individual Cu atom on a free-standing 1H-MoTe2 membrane with a single-atom Mo vacancy, where it lands, in a periodic sheet of 62 atoms | HSE06+rVV10 on r2SCAN+rVV10 geometries | HOMO energy relative to the vacuum level on the atom's side: -5.08 eV | E_LUMO − E_vac (atom side): -4.27 eV
H interstitial near the amorphous Al2O3/amorphous SiO2 interface, 4.9 Å into the amorphous Al2O3 from interface 2, bonded to 1 O at charge +1, bonded to 2 Al at charge -1 | HISS (remark: one site in one model; includes a wider rearrangement of the stack; not converged with the cell's size; the same calculation in HSE06 missed its lab check) | Fermi level above the amorphous Al2O3 VBM at which charge states +1 and -1 have equal formation energy: 4.37 eV